Computed values

Formula & Space group & Theory & Mean distance between the antimony site and the 5 closest atoms [angstrom] \\
\hline
ScTaSb2Cl2 & #10 & PBE+D3(BJ) & 2.993 \\
HgZnGaSb2 & P2/m & PBE & 2.959 \\